Computed values

1. wurtzite Al0.67Sc0.33N with Y on 8.33% of the cation sites, stress-free, one quasi-random Al28Sc16Y4N48 cell: LDA longitudinal sound velocity v_33^D 8.08 km s⁻¹
2. layered hexagonal (held flat) Al0.75Sc0.25N with La on 8.33% of the cation sites, clamped to the wurtzite phase's (0001) plane at -1% biaxial strain, one quasi-random Al32Sc12La4N48 cell: PBEsol (remark: not checked against measurements) energy above the wurtzite film 356.3 meV per formula unit
3. single Na atom on freestanding 1T-ZrS2 monolayer with two S vacancies at nearest sites on opposite faces, where the atom settles on the sheet: r2SCAN+rVV10 Na Bader charge 0.91 e, minimum Na–S separation 2.80 angstrom, minimum Na–Zr separation 3.34 angstrom
4. wurtzite Al0.67Sc0.33N with B on 8.33% of the cation sites, (0001) film at 0% biaxial strain, one quasi-random Al28Sc16B4N48 cell, single domain: LDA (remark: not checked against measurements) e33 2.58 C/m2, e31 -0.91 C/m2, e15 -0.26 C/m2, e31,f -2.82 C/m2